[optB88-vdW] 1T-TiSe2 [P-3m1, no. 164], lanthanum at the titanium position (LaTi), 1 out of 9 (remark: doubtful: it includes the strain energy of another functional's geometry): substitutional energy = 0.02 eV
[r2SCAN+D3(BJ)-ATM+SOC] MoReS3Se [P3m1], Sb substituting for Se, 1 in 4 (remark: doubtful: it includes the strain energy of another functional's geometry): substitutional energy = -0.08 eV
[DFT-PBE] ordered GaAs0.75P0.25 [P-43m, no. 215], silicon at the gallium position (SiGa), 1 out of 16 (remark: doubtful): substitutional energy = 1.38 eV
[DFT (r2SCAN)] Hf2Ti4C3N3 [P1], P substituting for C (site 3 of 3), 1 in 6: substitutional energy = 1.47 eV
[WC] malayaite (SnCaSiO5), niobium at the silicon position (NbSi), 1 out of 4 (remark: doubtful: it includes the strain energy of another functional's geometry): substitutional energy = 1.75 eV
[SevenNet-l3i5+D3(BJ) (machine-learned potential)] Ge2CO2 [I-4m2, no. 119], nitrogen at the oxygen position (NO), biaxially strained by -0.5% in the ordered crystal's own (001) plane, 1 out of 10: substitutional energy = 3.37 eV
[DFT-PBEsol] PtCuAl3 [P3m1], Fe substituting for Pt, under +2% of biaxial strain in the (0001) plane, 1 in 9 (remark: doubtful: it includes the strain energy of another functional's geometry): substitutional energy = 1.28 eV
[DFT-PBE] ordered W0.75Mo0.25N [Cm, no. 8], boron at the nitrogen position (BN) (next to 6 W), 1 out of 12: substitutional energy = -1.47 eV